Simulation summary

amorphous SiO2 with 4.1 OH per nm², band of the symmetric Mo-Cl stretch of Cl bonded to Mo (one mode per cell) at the reacting site after the step O-H* + O-MoOCl3* → (O)2MoOCl2* + HCl (earlier: MoOCl4 binds at O-H and loses Cl as HCl), 1.5 nm² cell / r2SCAN+rVV10 (remark: one small patch, and a learned potential made the glass; the product may have lower forms; less sure, as it couples to atoms that were held) / share of the named motion in the band: 76 %
AlN(10-10), with one NH2 on each top Al and one H on each top N, band of the bend of NH bonded to Al and Hf (mixed with the antisymmetric Hf-N stretch of NH2 bonded to Hf; the lower in wavenumber of 2 such; one mode per cell) at the reacting site after the step N-H* + N-Hf(NH2)3* → (N)2Hf(NH2)2* + NH3 (earlier: HfCl4 binds at N-H and loses Cl as HCl, then NH3 replaces the grafted group's Cl with NH2, releasing HCl (three times)), 0.9 nm² cell / r2SCAN+rVV10 (remark: the product may have lower forms) / share of the named motion in the band: 45 %
hydroxylated tetragonal SrTiO3(001), SrO-ended, with 3.3 OH that bridge two Sr and 3.3 lattice OH per nm², band of the Ti-O stretch of OH bonded to two Sr and Ti (mixed with the symmetric Sr-O stretch of OH bonded to two Sr and Ti; skeletal bend at OH bonded to two Sr and Ti; 3 modes per cell), simulation cell of 1.2 nm² / r2SCAN+rVV10 (remark: the real surface's full reconstruction is left out; less sure, as it couples to atoms that were held) / share of the named motion in the band: 45 %
amorphous InGaZnO4 with 6.9 OH per nm², band of the bend of OH bonded to Al and In (the lower in wavenumber of 2 such; one mode per cell) at the reacting site after the step O-H* + O-AlCl2* → (O)2AlCl* + HCl (earlier: AlCl3 monomer binds at O-H and loses Cl as HCl), 1.2 nm² cell / r2SCAN+rVV10 (remark: one small patch, and a learned potential made the glass; other bonds also changed, which the equation doesn't show; the product may have lower forms; less sure, as it couples to atoms that were held) / share of the named motion in the band: 50 %
Ge(100)-p(2×2) (clean, buckled dimers), band of the torsion of CH3 bonded to N (mixed with the skeletal bend at Hf bonded to two Ge and three N; 4 modes per cell) at the reacting site after the step Hf(NMe2)4 → Hf(NMe2)3* + NMe2*, simulation cell of 1.3 nm² / r2SCAN+rVV10 (remark: the product may have lower forms) / share of the named motion in the band: 56 %
(0001)-oriented α-Al2O3 with a hydroxylated surface (15.3 bridging OH sites/nm²), band of the antisymmetric Mo-F stretch of F bonded to Mo (mixed with the bend of OH bonded to two Al; the higher in wavenumber of 2 such; 2 modes per cell) at the reacting site after the step O-H* + MoF6 → O-MoF5* + HF, simulation cell of 1.4 nm² / r2SCAN+rVV10 (remark: the product may have lower forms; less sure, as it couples to atoms that were held) / share of the named motion in the band: 61 %
hydroxylated monoclinic HfO2(-111) with terminal and bridging OH densities of 2.3 and 2.3 nm⁻² respectively, band of the Hf-F stretch of F bonded to Hf and Mo (3 modes per cell) at the reacting site after the step O-H* + MoF6 → O-MoF5* + HF, simulation cell of 1.3 nm² / r2SCAN+rVV10 (remark: other bonds also changed, which the equation doesn't show; the product may have lower forms; less sure, as it couples to atoms that were held) / share of the named motion in the band: 71 %
Ir(111) surface with a (2×2) overlayer of O in fcc hollows at 0.25 ML coverage, band of the bend of CH bonded to two C and Ru (mixed with the C-C stretch of CH bonded to two C and Ru; the highest in wavenumber of 7 such; 3 modes per cell) at the reacting site after the step RuCp2 → C10H9Ru* + H* (RuCp2 dissociates at a C-H bond of a ring), simulation cell of 1.0 nm² / r2SCAN+rVV10 (remark: the product may have lower forms) / share of the named motion in the band: 57 %